crystal, space group, system, method, result
CdSb₂PbO₆, R3, -, BLYP, enthalpy of formation -1.1 eV/atom
Ni₃Co, R-3m, "biaxial ε_∥ = +0.8%, (0001) plane", DFT-PBEsol, min. optical phonon freq. at Γ (imag. as negative) 112.2 1/cm